HSE06 predicts that the silver bismuth sulfide AgBiS2 [P3121] (wavelength: 248) has a n(248 nm, HSE06) of 2.10 and a double refraction at 248 nm calculated from HSE06 hybrid-functional bands of 0.430.

r2SCAN predicts that the cadmium hafnium oxide Cd2Hf7O16 [R-3] has a static relative permittivity of 25.

r2SCAN+U gives Pb2CuGaO4 [P21/c] an enthalpy of formation of -1.4 eV atom⁻¹.

r2SCAN predicts that the vanadium molybdenum nitride V3MoN4 [P63/mmc] has an enthalpy of formation of -1.1 eV atom⁻¹.

r2SCAN+rVV10 gives a (1 1 0) slab of zinc beryllium telluride ZnBeTe2 [I-42d] a VBM depth below vacuum of 5.5 eV.

HSE06 predicts that Y2Si7O2 [R-3m] (temperature: 300) has a BTE-predicted c-direction phonon thermal conductivity κph at 300 K in HSE06 of 6.85 W/(m K).

Boltzmann equation in r2SCAN predicts that Cs2Rb8Cr11Te16 [Cm] (temperature: 300) has a mean phonon Γ/ω (r2SCAN, 300 K) of 5.0 % and a relative coherence contribution to the lattice thermal conductivity at 300 K (r2SCAN) of 39 %.

r2SCAN predicts that Ca3BeO [Pm-3m] has a shear modulus of 34 GPa and a Young's modulus of elasticity of 84 GPa.

PBEsol, with HSE06's band energies predicts that the indium gallium aluminum telluride In2GaAlTe4 [P3m1] (carriers: holes) has a ρ_acoustic/ρ_total for holes, to the nearest 5% of 10 % and a density of states effective mass m*d of holes from HSE06 bands of 0.47 mₑ.

r2SCAN predicts that TaV5C3 [C2/m] has a Fermi velocity (RMS average) of 2.94 10⁵ m/s, a plasma frequency for light polarized along a of 3.28 eV, a plasma frequency for light polarized along b of 3.85 eV and a c-axis plasma frequency of 3.40 eV.

r2SCAN+U predicts that the iron platinum oxide Fe2Pt2O7 [P-1] has a shear modulus of 69 GPa and a Young's modulus of elasticity of 183 GPa.

HSE06 gives Cs3K3Pd2PtC6 [Cm] a calculated band gap Eg of 2.2 eV.

r2SCAN predicts that the aluminum hafnium nitride AlHf4N5 [P3m1] has a magnetic moment of 0.0 μB/atom.

DD-r2SCANH with spin-orbit coupling gives Cs2TiSnW2O8(AsO4)2 [P3] a bandgap difference (lowest direct − fundamental, DD-r2SCANH) of 0.00 eV.

r2SCAN predicts that Al3CrZr24N32 [P-3m1] has a calculated band gap Eg of 0.0 eV.

r2SCAN+rVV10 predicts that the tin antimonide SnSb2 [Cmmm] has a magnetic moment of 0.0 μB/atom.